Calculated properties

Within transition-state theory on RPBE//r2SCAN+rVV10, the etch step Br2(g) → Br (on a further Si) + Br (on the site's own Si), with the surface's Si-Si parted, and Si-H formed (the first reaction of Br2 near the Si-H end group's bond of (*Si)(*SiH)2SiH) on Si(110) with a monolayer of H (one on each outermost Si atom) (1.25 nm² cell) (remark: r2SCAN+rVV10 missed its lab check on barriers; a lower path may exist; another bond may react more easily) is found to have a log10 of the elementary-step rate per free surface site in s⁻¹ from the gas at p = 1 Torr and T = 25 °C of -11.8, a log10 of the elementary-step rate per free surface site in s⁻¹ from the gas at p = 1 Torr and T = 250 °C of -5.5 and a log10 of the elementary-step rate per free surface site in s⁻¹ from the gas at p = 1 Torr and T = 600 °C of -1.9.

Within one-shot HSE06 on r2SCAN+rVV10 orbitals and geometries, the 6-cation-layer rutile (P42/mnm) TiO2(110) slab in vacuum (2×1 cell, bare, doped with 1 Be for Ti and 1 O vacancy per 38 Å² cell, dopants in the middle layers) (remark: not checked against measurements; the k-mesh can miss a band edge) is found to have an E_vac − E_VBM at the surface with the higher E_vac of 8.49 eV and an ionization energy of the surface with the lower vacuum level of 8.39 eV.

Within HSE06 on r2SCAN geometries, an O atom (bonded to 2 Ga and 1 Zn; 3.36 Å from the defect) at two interstitial H from a split H2 (charge 0; as one H on metal and a hydroxyl; the metals nearest to either H are Ga at 1.6 Å, Ga at 2.4 Å, Ga at 2.5 Å, Zn at 2.8 Å and Ga at 3.0 Å) in a-GaZnO (Ga:Zn = 5:1) (remark: such values missed their lab check; a learned potential made the glass) is found to have an oxygen-17 quadrupolar coupling C_Q of 5.31 MHz.

Within RPBE//rev-vdW-DF2, the reaction 1/2 [RuCl2(CO)3]2(g) + Zn(C2H5)2(g) → Ru(s) + ZnCl2(g) + C2H4(g) + C2H6(g) + 3 CO(g) (remark: this method missed its lab check, putting depositions too far uphill) is found to have a ΔE_elec of reaction of 1.06 eV, a reaction free energy at 200 °C with each gas at 1 bar of -2.21 eV, a reaction free energy at 300 °C with each gas at 1 bar of -2.84 eV and a reaction free energy at 400 °C with each gas at 1 bar of -3.45 eV.

a single Ti atom adsorbed at a close-packed step of Rh(100) was studied in GGA-PBEsol, where its d(Rh)_min at the bottom of the step equals 2.41 angstrom, its QTAIM charge at the foot of the step equals 1.26 e and its absolute Hirshfeld spin magnetic moment at the base of the step equals 0.00 μB.

Within HSE, substitutional zinc on the aluminum site complexed with substitutional magnesium on the aluminum site (Zn(Al)–Mg(Al)) in AlN (charge +1, spin 3/2, about C1 symmetry, nucleus: Al with 4 N at 1.87 to 1.91 Å, 1.91 Å from the atom with the most spin, mean of 2 alike) (remark: the ground state is unsure; the isotropic part lacks core polarization) is found to have a smallest-magnitude principal value of the ²⁷Al hyperfine tensor of -7.79 MHz, a principal ²⁷Al hyperfine coupling of second-largest magnitude of -8.75 MHz and a largest-magnitude principal value of the ²⁷Al hyperfine tensor of -9.03 MHz.

Within PBEsol on HSE06 geometries, substitutional iron on the gallium site complexed with substitutional beryllium on the gallium site (Fe(Ga)–Be(Ga)) in GaN (charge -1, spin 5/2, about C1 symmetry, nucleus: Ga with 4 N at 1.95 Å, 3.17 Å from the atom with the most spin) is found to have a ⁶⁹Ga quadrupole coupling constant of 2.90 MHz and a Voronoi atomic spin population ρ of 0.013 electrons.

the product complex of the gas-phase protolysis MgCp2 + HI → MgCpI + CpH (singlet) was studied in PW6B95-D3(BJ)//ωB97X-D3(BJ) (remark: not checked against measurements), where its enthalpy at 298 K with respect to the infinitely separated reactants equals -81.9 kJ mol⁻¹.

Within HSE06 ΔSCF on r2SCAN+rVV10 geometries, a Cl atom (in Cl3Ge; bonded to Ge, and to Zr of the surface; one of 2 alike) of reacted GeCl4 (split into Cl3Ge (on O and Zr) and Cl (on Zr)) on bare monoclinic ZrO2(-111) (coverage 0.75 per nm²) (remark: not checked against measurements; other products may be lower) is found to have a Cl 2p3/2 core-level shift (CLS) from the line of Cl bound to Ge in gas-phase GeCl4 of -1.10 eV.

The reaction HF(g) → HF(surface, split or whole) on bare TiO2-terminated tetragonal SrTiO3(001) after adsorption of 14.9 HF per nm² (1.21 nm² cell) was studied in r2SCAN+rVV10 (remark: not checked against measurements; a rebuilt layer, which a real surface needn't reach), where its cumulative average reaction energy up to this coverage, starting from zero equals -1.45 eV and its coverage-averaged reaction energy, 9.9 nm⁻² → this coverage equals -0.97 eV.

Within LAK on r2SCAN geometries, an O atom (bonded to 3 In and 1 Zn; 2.05 Å from the defect) at interstitial H (charge +1; as a hydroxyl; nearest metals In at 2.6 Å, In at 2.7 Å, In at 2.7 Å, In at 2.8 Å and In at 2.9 Å) in a-InZnO (In:Zn = 1:1) (remark: such values missed their lab check; a learned potential made the glass) is found to have an oxygen-17 quadrupolar coupling C_Q of -2.52 MHz.

The band of the Si-O stretch of OH bonded to Si (mixed with the motion of the slab's own bonds; the lower in wavenumber of 2 such; one mode per cell) at the reacting site after the step O-Hf(C5H5)(NMe2)2* → O-HfH(C5H5)(NMe2)* + MeN=CH2 (earlier: HfCp(NMe2)3 binds at O-H and loses NMe2 as HNMe2) on α-cristobalite SiO2(101) with 4.9 single silanols per nm² (1.6 nm² cell) was studied in rev-vdW-DF2 (remark: not checked against measurements; the product may have lower forms), where its infrared intensity per cell for polarization perpendicular to the surface equals 39 km/mol.

The Ge-C pair (Ge on Si's site and C off-centre on a vacant Ni site) in NiSi in Pnma (MnP type structure, 96-site supercell, 4.18 Å apart, on lattice sites 3.48 Å apart, sharing no host neighbours, C beside 4 Si and 1 Ni) was studied in r²SCAN, where its relaxation volume change ΔV_rel on pairing equals 0.0 Å^3, its maximum host-atom displacement equals 0.60 angstrom, its net Bader charge of germanium equals 0.26 e, its closest Ge-Ni contact equals 2.33 angstrom, its displacement of Ge from the ideal lattice site equals 0.07 angstrom and its net Bader charge of carbon equals -2.54 e.

Within r²SCAN, P on a Si site at the Si-terminated NiSi2(111)/Ti-terminated TiN(111) coincidence interface (one solute atom per 0.88 nm², matched at 7:12 surface cells, rotated by 10.9°, TiN strained by -2.8% and -2.8%) (remark: not checked against measurements; an idealized interface, with no sites tried inside the TiN) is found to have an energy of the solute at its most stable segregation site minus that on a substitutional site in bulk NiSi2 of -0.92 eV.

Substitutional tungsten on the hafnium site complexed with substitutional lanthanum on the zirconium site (W(Hf)–La(Zr)) in HfZrO4 in Pc (polar orthorhombic phase, Hf and Zr in alternate (001) planes, charge -1, spin 1, about C1 symmetry, nucleus: Hf with 7 O at 2.05 to 2.24 Å, 3.5 Å from the atom with the most spin) was studied in PBEsol on HSE06 geometries (remark: hardly checked against measurements for such a metal; the isotropic part lacks core polarization), where its isotropic hyperfine coupling constant of ¹⁷⁷Hf equals 6.03 MHz and its axial part (A∥ − A_iso)/2 of the ¹⁷⁷Hf hyperfine tensor equals 0.37 MHz.

Within r2SCAN+rVV10, ZrCl4 adsorbed on hydroxylated MgO(111) having 13.1 bridging OH/nm² (coverage 1.09 per nm², intact) is found to have a net charge of the adsorbed species by Bader partitioning of -0.17 e and a vacuum level shift upon adsorption of 3.91 eV.

Within r²SCAN, substitutional zirconium on the silicon site (Zr(Si)) in WSi2 in I4/mmm (rich limits set by the pure elements or spontaneous vacancies, ignoring other compounds) (remark: not checked against measurements; may not be converged with the cell's size) is found to have a solution energy of Zr under W-rich conditions, relative to bulk Zr of 1.89 eV and a solution energy of Zr under Si-rich conditions, relative to bulk Zr of 2.36 eV.

Sc on Hf's site near the interface of monoclinic HfO2(001) on amorphous SiO2 (1.1 Å into the monoclinic HfO2 from interface 2, at a site bonded to 7 O, Fermi level at the VBM of monoclinic HfO2, against hcp Sc and hcp Hf) was studied in r²SCAN (remark: one site in one model; not checked against measurements), where its ΔHf (q = +1) equals 2.38 eV, its ΔHf (q = 0) equals 2.64 eV and its ΔHf (q = -1) equals 3.30 eV.

Substitutional tantalum on the hafnium site complexed with substitutional scandium on the hafnium site (Ta(Hf)–Sc(Hf)) in polar orthorhombic HfO2 in Pca21 (charge +1, spin 1/2, about C1 symmetry, nucleus: Hf with 7 O at 2.03 to 2.26 Å, 2.24 Å from the atom with the most spin) was studied in r2SCAN on HSE06 geometries (remark: the electron may be partly the host's own; the isotropic part lacks core polarization), where its isotropic hyperfine coupling constant of ¹⁷⁷Hf equals -14.2 MHz and its axial part (A∥ − A_iso)/2 of the ¹⁷⁷Hf hyperfine tensor equals 0.23 MHz.

the gas-phase dissociative ionization e⁻ + PtMe2(PMe3) → PtMe(PMe3)⁺ + CH3 + 2 e⁻ was studied in B2GP-PLYP-D3(BJ)//ωB97X-D3(BJ) (remark: not checked against measurements), where its 0 K thermochemical limit for the reaction equals 8.32 eV.

Within ωB97X-D3(BJ) (ωB97X-V for some structures), an oxidative-addition intermediate for CoH(PF3)3(g) + H2(g) → CoH3(PF3)3(g) (singlet, with both the old and the new bonds) is found to have a S − ΣS(free reactants) at 298 K, 1 bar of -123.6 J/(mol K).

Within r2SCAN+rVV10//rev-vdW-DF2, SiH2Cl2* → SiH2Cl* + Cl* on the Ni-terminated (100) surface of δ-Ni2Si (b < a < c setting) with 2.9 CH2CHCH2/nm² preadsorbed (1.05 nm² cell) (remark: not checked against measurements; the layer rearranges into a higher form than its reference, and a lower one may exist) is found to have a ΔE_rxn (species adsorbed separately) of -0.20 eV.

zinc-doped ZrO2 in the polar Pca2_1 phase, Zn on 3.12% of cation sites with compensating V_O on 1.56% of O sites ((111) film at 0% biaxial strain, one quasi-random Zr31ZnO63 cell, uniform polarization reversal through the tetragonal structure) was studied in LDA (remark: the same calculation in r2SCAN+rVV10 missed its lab check; real films switch at far lower fields), where its theoretical intrinsic coercivity from the steepest slope of the polarization-reversal path, forward equals 8.2 MV/cm and its homogeneous-switching coercive field from the path's steepest slope, backward equals 7.4 MV/cm.

Within LAK on r2SCAN geometries, the F-43m CdTe host with sodium incorporated at 1.56% of the cadmium lattice positions (2.3×10²⁰ cm⁻³) (periodic array of neutral dopants, at the undoped r2SCAN+rVV10 lattice, no spin-orbit coupling) (remark: the same calculation in HSE06 missed its lab check) is found to have a computed bandgap shift of the undoped host with the same number of holes and a uniform compensating background of 0.003 eV, an optical gap widening in a charged cell of the undoped host with as many holes and a uniform negative background of 0.167 eV, an optical effective mass for the same hole doping modelled by a uniform neutralising background instead of dopants of 0.605 m_e and an unscreened Drude plasma frequency of the pure host with equivalent jellium-compensated hole doping of 0.717 eV.

Zr migration by the vacancy mechanism in Ta2C in P-3m1 (on Ta's site, paired with a vacancy of Ta) was studied in r²SCAN (remark: not checked against measurements), where its solute–vacancy binding enthalpy at 0 K (positive when the pair is bound) equals 0.31 eV.

Within transition-state theory with Eckart tunneling on PW6B95-D3(BJ)//ωB97X-D3(BJ), the gas-phase protolysis SiH(N(CH3)2)(OH)2 + H2O → Si(N(CH3)2)(OH)3 + H2 (remark: the same calculation in ωB97M-V missed its lab check on rates) is found to have a common logarithm of the high-pressure limiting rate coefficient in cm³ molecule⁻¹ s⁻¹ at 100 °C of -31.4, a common logarithm of the high-pressure limiting rate coefficient in cm³ molecule⁻¹ s⁻¹ at 200 °C of -27.9, a common logarithm of the high-pressure limiting rate coefficient in cm³ molecule⁻¹ s⁻¹ at 300 °C of -25.6 and a common logarithm of the high-pressure limiting rate coefficient in cm³ molecule⁻¹ s⁻¹ at 400 °C of -23.9.

Within r²SCAN, an O atom (bonded to 4 Ga at 1.90 to 2.15 Å) in a-InGaO (In:Ga = 2:1) (defect-free, quenched sample 4) (remark: such values missed their lab check; a learned potential made the glass) is found to have an oxygen-17 quadrupolar coupling C_Q of 1.52 MHz and an electric field gradient asymmetry parameter of 0.76.

Within r²SCAN, substitutional mercury on the aluminum site (Hg(Al)) in α-Al2O3 in R-3c (net spin 2 μB at charge +1 and 1 μB at charge 0) (remark: the carrier changes its orbital on the way; from an extrapolated curve; such barriers missed their lab check, and real ones can be far lower) is found to have a hole capture barrier Eb (classical, CCD, initial charge state q = 0) of 0.01 eV.

GaN (wurtzite), Zn content 6.25% and W content 2.08% of cation sites (stress-free, one quasi-random Ga44Zn3WN48 cell, uniform polarization reversal through the layered hexagonal structure) was studied in HSE06 on r2SCAN+rVV10 geometries, where its computed E_gap (at the transition state) equals 2.46 eV.

Within DD-PBE0, an O vacancy in amorphous In-Al-Zn oxide (In:Al:Zn = 3:1:2) (mean over sites) (remark: a learned potential made the glass; not checked against measurements; in r2SCAN it would probably ionise first at most sites; a larger cell would probably lower r2SCAN's barrier at most sites) is found to have an Em,min for one vacancy hop, q = 0 of 1.61 eV.

Vacancy-assisted copper migration in Ni3Si in Pm-3m (on Ni's site, paired with a vacancy of Ni) was studied in RPBE on r2SCAN geometries (remark: not checked against measurements), where its solute–vacancy binding enthalpy at 0 K (positive when the pair is bound) equals 0.07 eV.

An O atom (bonded to 4 Zn; 3.91 Å from the defect) at interstitial H (charge +1; as a hydroxyl; nearest metals Zn at 2.3 Å, Zn at 2.4 Å, Zn at 2.5 Å, Zn at 2.8 Å and In at 3.3 Å) in a-InZnO (In:Zn = 1:3) was studied in r²SCAN (remark: not checked against measurements; a learned potential made the glass; includes a lasting rearrangement of the glass; without the cell's charged background, about 0.2 eV higher per unit of positive charge; with the core hole its sign may differ), where its O 1s XPS binding energy shift (initial-state approximation) referenced to the mean of all O sites in the defect-free film equals -0.18 eV and its change in the atom's initial-state O 1s binding energy on introducing the defect equals -0.03 eV.